HSE06 run on MgCd4Te5 [I-4m2], (001) surface, ending in half a plane of Cd over Te, Cd, Te and Mg, from the bulk band edges finished: ionization potential = 5.60 eV
HSE06 run on PbSb2O6-type calcium metaantimonate [P-31m, #162], (10-10) face, top layer half a plane of CaO2, then Sb, from the bulk band edges finished: ionization potential = 8.45 eV
HSE06 run on monoclinic C10H10Cl4MnN2 [C2/c, #15], (1 1 0) face, top layer HCl, then Mn, from the bulk band edges finished: ionization potential = 7.01 eV
HSE06 run on monoclinic Nd1 P5 [P2_1/m, #11], (0 1 0) face, top layer half a plane of NdP, then P, from the bulk band edges (remark: 4f levels left out) finished: ionization potential = 4.78 eV
r2SCAN+U run on orthorhombic In1 Mo1 O4 [Cmmm, #65], (0 1 0) face, top layer O, then InMoO2, from the bulk band edges finished: ionization potential = 6.32 eV
r2SCAN+rVV10 run on orthorhombic Ba2 S3 Zn1 [Pnma, #62], (0 0 1) face, top layer Ba, then S, from the bulk band edges finished: ionization potential = 3.32 eV
r²SCAN run on columbite-type magnesium metavanadate [Pbcn, #60], (1 0 0) face, top layer O, then V, from the bulk band edges finished: ionization potential = 8.14 eV
HSE06 run on tetragonal Al1 Cr1 O6 Sb1 [P4_2nm, #102], (1 0 0) face, top layer 3 O, then AlCrSb, from the bulk band edges finished: ionization potential = 8.88 eV
HSE06 run on orthorhombic scandium orthoarsenate (ScAsO4) [Cmcm, #63], (0 1 1) face, top layer 4 O, then As, from the bulk band edges finished: ionization potential = 9.24 eV
HSE06 run on C18H10Cl8CuF4N2S2 [P-1], (01-1) surface, ending in H over Cl, from the bulk band edges finished: ionization potential = 6.75 eV
HSE06 run on tetragonal Al2 As1 Sb1 [I-42d, #122], (0 0 1) face, top layer half a plane of Al, then SbAs, from the bulk band edges finished: ionization potential = 5.66 eV
r²SCAN run on Mg5CrS6 [C2/m], (131) surface, ending in Mg5CrS6 over Mg5CrS6, from the bulk band edges finished: ionization potential = 3.62 eV